vapor-phase conversion of SiHCl$_2$CH$_2$CH$_3$ and Zn(C$_2$H$_5$)$_2$ into SiCl$_2$(CH$_2$CH$_3$)$_2$ and ZnH(C$_2$H$_5$) by exchange of ligands; transition-state theory with Eckart tunneling on r2SCAN-D4//ωB97X-D3(BJ) (remark: not checked against measurements); log10(k$_∞$/cm³ molecule⁻¹ s⁻¹) at 100 °C -30.7; log10(k$_∞$/cm³ molecule⁻¹ s⁻¹) at 200 °C -27.7; log10(k$_∞$/cm³ molecule⁻¹ s⁻¹) at 300 °C -25.7; log10(k$_∞$/cm³ molecule⁻¹ s⁻¹) at 400 °C -24.3
protolytic elimination of HCl from ZrCl$_4$ + HBr to form ZrBrCl$_3$ in the gas phase; transition-state theory with Eckart tunneling on PW6B95-D3(BJ)//ωB97X-D3(BJ) (remark: the same calculation in ωB97M-V missed its lab check on rates); log10(k$_∞$/cm³ molecule⁻¹ s⁻¹) at 100 °C -16.2; log10(k$_∞$/cm³ molecule⁻¹ s⁻¹) at 200 °C -15.4; log10(k$_∞$/cm³ molecule⁻¹ s⁻¹) at 300 °C -14.9; log10(k$_∞$/cm³ molecule⁻¹ s⁻¹) at 400 °C -14.5